DFT results

ordered TiMnCoSn0.5Ge0.5 (P-4m2)
functional: r²SCAN
alloy formation enthalpy from the F-43m parent compounds TiMnCoGe and TiMnCoSn: 19.87 meV atom⁻¹

ordered TiMnCoSn0.75Ge0.25 (P-43m)
functional: HSE
alloy formation enthalpy from the F-43m parent compounds TiMnCoGe and TiMnCoSn: 14.47 meV atom⁻¹